First-principles data

We ran N12 on orthorhombic scandium zinc cadmium silicide Sc6Zn4CdSi (space group Cmmm, No. 65) (remark: doubtful: it includes the strain energy of another functional's geometry) and found that its formation energy referenced to the Cmmm phases of Sc6Zn5Si and Sc6Cd5Si is 9.407 meV atom⁻¹.